First-principles data

Q: What does r2SCAN+rVV10 give for Ag3ZrI2Cl6 (C2/m)?
A: The states at Fermi level with spin-orbit coupling is 0.62 per eV per atom.

Q: What does r2SCAN give for UNi2In (Fm-3m)?
A: The mean Bader charge (U) is 1.27 e, the mean Bader charge (Ni) is -0.66 e and the mean Bader charge (In) is 0.04 e.

Task: estimate the r2SCAN result for Pd5AgP (P4/mmm).
Answer: reflectance (450 nm) 51 %, reflectance (550 nm) 55 %, reflectance (633 nm) 57 % and reflectance (650 nm) 58 %

Task: estimate the r2SCAN result for Mg2Sn5 (P4/mbm).
Answer: states at Fermi level with spin-orbit coupling 0.41 per eV per atom

Q: What does r2SCAN give for Sr2Zn7Ga (P-4m2)?
A: The bulk modulus is 57 GPa.

Q: What does r2SCAN+rVV10 give for CaHgBr2 (R-3m)?
A: The volume is 34 Å³ per atom.

Q: What does r2SCAN+rVV10 give for Cs2LaCeSe4 (P-3m1)?
A: The mean electron mass is 6.20 electron masses.

Q: What does r2SCAN+U+rVV10 give for TlCuSbBr6 (C2)?
A: The band centre from the valence band top (filled shells, Sb 5s) is -7.65 eV, the electrons per atom (filled shells, Sb 5p) is 2.1, the electrons per atom (filled shells, Br 4p) is 5.4 and the band centre from the valence band top (filled shells, Br 4p) is -2.22 eV.

Task: estimate the r2SCAN+U result for La2Ni2O5 (C2/c).
Answer: elastic constant (C46) 2.2 GPa

Task: estimate the r2SCAN+U result for CaNiSbO(PO4)2 (Pnma).
Answer: volume 12 Å³ per atom

Task: estimate the r2SCAN result for MgHfIrIn (P4mm).
Answer: elastic constant (C11) 169 GPa, elastic constant (C12) 63.2 GPa, elastic constant (C13) 65.3 GPa, elastic constant (C33) 92.6 GPa, elastic constant (C44) 68.9 GPa and elastic constant (C66) 75.3 GPa

Task: estimate the r2SCAN result for Ba2SrGe12O27 (C2).
Answer: nearest neighbours (Ge–O) 1.74 Å, nearest neighbours (Sr–O) 2.65 Å and nearest neighbours (Ba–O) 2.71 Å